Simulation summary

the reaction SiHCl3* → SiCl3* + H* on Si-terminated tetragonal WSi2(112) precovered with 4.8 CH3 per nm², 1.24 nm² cell by harmonic transition-state theory on RPBE//rev-vdW-DF2 (remark: the layer rearranges into a higher form than its reference, and a lower one may exist; may be too fast, as any rise to the separated fragments isn't counted; the reactant is unbound in this method, so this means little) -> log10 of the forward rate coefficient in s⁻¹ at 200 °C -12.6, log10 of the forward rate coefficient in s⁻¹ at 300 °C -8.3, log10 of the forward rate coefficient in s⁻¹ at 400 °C -5.3
Rh(CH$_{2}$CHCH$_{2}$)$_{3}$* dissociation to Rh(CH$_{2}$CHCH$_{2}$)$_{2}$(CH$_{2}$CHCH)* + H* on O/Rh(111) with 10.2 O atoms/nm², surface cell area 1.57 nm² by harmonic transition-state theory on RPBE//rev-vdW-DF2 (remark: an adsorbed state may be short-lived; may be too fast, as any rise to the separated fragments isn't counted; the reactant is unbound in this method, so this means little) -> log10 of the forward rate coefficient in s⁻¹ at 200 °C 3.8, log10 of the forward rate coefficient in s⁻¹ at 300 °C 5.4, log10 of the forward rate coefficient in s⁻¹ at 400 °C 6.5